At the r²SCAN level, orthorhombic Ba3Au3Zn2 (Cmcm) shows a bulk modulus of 31 GPa. According to r²SCAN, orthorhombic BaCaSi2 (Amm2) has a bulk modulus of 39 GPa. At the r²SCAN level, Sc6CrTe2 (P-62m) shows a bulk modulus of 66 GPa. At the r²SCAN level, tetragonal Ba2Zn5Si3 (P4mm) shows a bulk modulus of 63 GPa.